First-principles data

ZnNi2O4 in I4_1/a, (1 1 0) facet | DFT (r2SCAN) | adsorption energy of F by r2SCAN 0.089 eV
Ta2MnFe3 in P6_3/mmc, (20-23) facet | DFT (r2SCAN) | surface energy 3.0 J/m²
TlY3Te2 in Immm | r2SCAN+rVV10 | bulk modulus 62 GPa
Ho3CoO6 in Cmc21, interstitial O | r2SCAN+U (remark: 4f moments left out) | volume that one added O atom takes up 9.2 Å³ | change of the cell's net moment with one O atom added 0.00 μB | size of the change of volume on adding one O atom 9.19 Å³
YRh3 in P6_3/mmc, (10-10) facet | r2SCAN+rVV10 | work function 3.8 eV
TiRu3O8 in Immm | DFT (r2SCAN) | formation energy -1.7 eV per atom
FeNi4Pt4 in I4/mmm, (301) surface | DFT (r2SCAN) (remark: on (301), O next to Fe and Ni, H to Pt) | barrier to splitting adsorbed H2O in r2SCAN 0.72 eV | barrier to splitting gaseous H2O in r2SCAN 0.11 eV | transition-state energy for splitting H2O in r2SCAN 0.115 eV
Cd2Sb2O7 in Fd-3m | HSE06 with spin-orbit coupling where it matters, at 300 K | density-of-states mass of the electrons in HSE06 0.24 mₑ
Mo2TeSe3 in P3m1, (0001) surface | r2SCAN+D4 | surface energy 0.2 J/m²
Ti8ON3 in C2/m, C_i defect | DFT (r2SCAN) | binding energy of one added C atom 1.63 eV | volume that one added C atom takes up 3.5 Å³ | change of the cell's net moment with one C atom added 0.00 μB
Ti32C24N8F in Cm, spin polarization neglected | DFT (r2SCAN) | density 5.01 g/cm³ | cohesive energy 6.95 eV/atom | states at Fermi level 0.24 per eV per atom
half-Heusler MgNiSb in F-43m | DFT (r2SCAN) | shear modulus 51 GPa | Young's modulus 128 GPa